Formula  Case  Theory  Remark  Core-level Ga 2p3/2 binding energy (from the vacuum level of the adsorbate-free surface, calibrated to one measured line) [eV]
clean β-Ga2O3(010) slab  surface Ga atom (bonded to 5 O; 1.7 Å below the adsorbate-free surface's top heavy atom) beside reacted TaCl5 (split into Cl4Ta (on Ga and O) and Cl (on Ga)), adsorbed at an areal density of 0.73/nm²  r2SCAN ΔSCF on r2SCAN+rVV10 geometries  its lab check passed, but had no case like this; the surface is metastable, as it has a lower form; its calibration, in a metal, may not carry over; other products may be lower  1123.53